crystal, space group, functional, L* (CIELAB colour), a* (CIELAB colour), b* (CIELAB color), C*
cubic La-Y-Au-Zn compound LaYAuZn, F-43m, DFT-r2SCAN, 76, 5, -4, 6
Co2PdPtSi2, P4mm, DFT-r2SCAN, 75, -2, -2, 3
tetragonal Er-V-Ga compound ErV2Ga4, I4/mmm, DFT-r2SCAN, 78, -1, -1, 1
trigonal La-Pt-Ga-Al compound La2Pt4GaAl, P-3m1, DFT-r2SCAN, 71, 7, -1, 8
Co4ZnAl5, P4/mmm, DFT-r2SCAN, 78, -5, 6, 8
MgPd5Zn4, P4/mmm, DFT-r2SCAN, 80, 3, 8, 8
La3Ag2In2, C2/m, DFT-r2SCAN, 78, 1, 6, 6
rhombohedral Y-Ni-Zn compound Y2Ni5Zn12, R-3m, DFT-r2SCAN, 80, 4, 6, 7
tetragonal manganese palladium boride Mn2Pd6B, P4/mmm, DFT-r2SCAN, 84, -2, 6, 6
orthorhombic La-Zn-In compound La2Zn2In, Cmmm, DFT-r2SCAN, 80, 0.00, 1, 1
LaCu8Zn4, I4/mmm, DFT-r2SCAN, 85, 5, 7, 9
tetragonal EuAgSeF, P4/nmm, DFT-r2SCAN, 52, -4, -3, 5
hexagonal Li-Rh compound LiRh, P-6m2, DFT-r2SCAN, 84, 1, -3, 3
tetragonal V-Co-Ir compound V4CoIr5, P4/mmm, DFT-r2SCAN, 82, 0.00, -2, 2
tetragonal Y-Pd-Au-Sn compound Y2Pd3AuSn4, P-4m2, DFT-r2SCAN, 75, 1, 4, 4
tetragonal Ca-Y-Ag compound Ca4YAg5, P4/mmm, DFT-r2SCAN, 81, 0.00, 12, 12